First-principles data

compound	symmetry	system	theory	remark	result
NbGa3	I4/mmm, No. 139	-	PBEsol	-	N(E) within ~0.2 eV of E_F 0.167 states/eV per atom
TiVO4(010) surface	Cmmm, No. 65	9.8 Å film	PBEsol	-	N(E) within ~0.2 eV of E_F 0.347 states/eV per atom; spin polarisation near the Fermi level 99.14 %; largest atomic spin magnetic moment 0.994 μ_B
IrNiGe2	P21/m	(010) surface, 7.2 Å film	PW91	-	N(E) within ~0.2 eV of E_F 0.603 states/eV per atom
TaNbCN	R3m, No. 160	-	PBEsol	-	N(E) within ~0.2 eV of E_F 0.294 states/eV per atom; average Fermi velocity 7.786 10⁵ m/s
TiSi2	-	slab cut parallel to the (001) plane, about 9 Å thick, with Hf for the outermost Ti	PBE	-	N(E) within ~0.2 eV of E_F 0.565 states/eV per atom
TiVSi4	Amm2	(010) surface, 7.0 Å film	PBE	-	N(E) within ~0.2 eV of E_F 0.545 states/eV per atom
Co3NiCu(010) surface	Imm2, No. 44	5.3 Å film	PBE	-	N(E) within ~0.2 eV of E_F 1.260 states/eV per atom; spin polarisation near the Fermi level -75.02 %; largest atomic spin magnetic moment 1.882 μ_B
ordered CrSe0.5Te0.5	P4mm, No. 99	free-standing 2D crystal, 1 layer	PBEsol	doubtful	N(E) within ~0.2 eV of E_F 0.707 states/eV per atom; spin polarisation near the Fermi level 64.69 %
MnP-type CrP	-	-	optB88-vdW	-	N(E) within ~0.2 eV of E_F 0.797 states/eV per atom
K2PbSiTe4	C2/m, No. 12	-	PBE	-	N(E) within ~0.2 eV of E_F 0.518 states/eV per atom; polycrystalline shear modulus in the Voigt-Reuss-Hill approximation 10.26 GPa; Hill Young's modulus E_H 27.09 GPa
RuNiSnSi	Pmn2_1, No. 31	-	PBE	-	N(E) within ~0.2 eV of E_F 0.439 states/eV per atom
Ir3Pt(0001) surface	P6_3/mmc, No. 194	4.5 Å film	LDA	-	N(E) within ~0.2 eV of E_F 1.314 states/eV per atom
trigonal BaSi2(11-20) surface	P-3m1, No. 164	10.1 Å film	LDA	-	N(E) within ~0.2 eV of E_F 0.301 states/eV per atom
MoAl2	Cmmm, No. 65	-	PW91	-	N(E) within ~0.2 eV of E_F 0.731 states/eV per atom
Al2CS	R3m, No. 160	-	r²SCAN	-	N(E) within ~0.2 eV of E_F 0.087 states/eV per atom
L12 ZrIr3(111) surface	Pm-3m, No. 221	6.9 Å film	PBE	-	N(E) within ~0.2 eV of E_F 1.202 states/eV per atom
Mn3Sn(0001) surface	P6_3/mmc, No. 194	4.3 Å film	LDA	-	N(E) within ~0.2 eV of E_F 1.170 states/eV per atom; spin polarisation near the Fermi level -58.43 %; largest atomic spin magnetic moment 3.638 μ_B
NaTl-type LiZn(111) surface	-	7.0 Å film	r²SCAN	doubtful	N(E) within ~0.2 eV of E_F 0.318 states/eV per atom
Nb2WMo2(10-11) surface	R-3m, No. 166	11.3 Å film	PBE	-	N(E) within ~0.2 eV of E_F 0.771 states/eV per atom
InAu3O2	R-3m, No. 166	-	PBEsol	-	N(E) within ~0.2 eV of E_F 0.040 states/eV per atom
LaAuAl3	I4mm	(100) surface, 4.4 Å film	PBEsol	-	N(E) within ~0.2 eV of E_F 0.614 states/eV per atom
Pb	-	slab cut parallel to the (0001) plane, about 15 Å thick	PBEsol	-	N(E) within ~0.2 eV of E_F 0.686 states/eV per atom
HfSn2	-	slab cut parallel to the (0001) plane, about 13 Å thick, with Si for the outermost Sn	PBE	-	N(E) within ~0.2 eV of E_F 0.636 states/eV per atom
GaAl4	C2/m	(001) surface, 12.1 Å film	PBEsol	-	N(E) within ~0.2 eV of E_F 0.334 states/eV per atom
3R-TaSe2	R3m	-	r2SCAN+rVV10	-	N(E) within ~0.2 eV of E_F 0.743 states/eV per atom; average Fermi velocity 2.837 10⁵ m/s
Ga2PBi	R3m	-	PBE	-	N(E) within ~0.2 eV of E_F 0.170 states/eV per atom; average Fermi velocity 4.459 10⁵ m/s
WSi2	-	slab cut parallel to the (110) plane, about 11 Å thick, with Nb for the outermost W	PBEsol	-	N(E) within ~0.2 eV of E_F 0.422 states/eV per atom
TiNbSi4(110) surface	F222, No. 22	6.3 Å film	r2SCAN+rVV10	-	N(E) within ~0.2 eV of E_F 0.571 states/eV per atom
CoPtSi4(101) surface	P4/mmm, No. 123	12.8 Å film	PBEsol	-	N(E) within ~0.2 eV of E_F 0.266 states/eV per atom
CsZr2As2	I4/mmm	-	PBEsol	-	N(E) within ~0.2 eV of E_F 0.556 states/eV per atom
NbMoAs2	P21/m	(010) surface, 3.5 Å film	LDA	-	N(E) within ~0.2 eV of E_F 1.303 states/eV per atom
TiTaSi2(100) surface	Immm, No. 71	5.4 Å film	PBEsol	doubtful	N(E) within ~0.2 eV of E_F 0.834 states/eV per atom